Simulation summary

DFT (r2SCAN) run on N1 Si1 Ti3 (Cmcm, orthorhombic), Pd_i center finished: partial atomic volume of a single added Pd atom = 23.7 Å³, Pd-induced change in net cell magnetic moment (one atom added) = 0.00 Bohr magnetons